Computed values

HfZrPtSe6 (space group P3m1, No. 156) by HSE06+D3(BJ) -> calculated E_gap 0.59 eV